Q: What does rev-vdW-DF2 give for the (11-20) surface plane of GeHfO3 in R3m (thickness t = 11.5 Å) (remark: doubtful: it includes the strain energy of another functional's geometry)?
A: The surface energy is 1.03 J m-2.

Task: estimate the HISS+SOC result for the (11-20) surface plane of TiTaZnC in R3m (thickness t = 6.1 Å).
Answer: workfunction 3.13 eV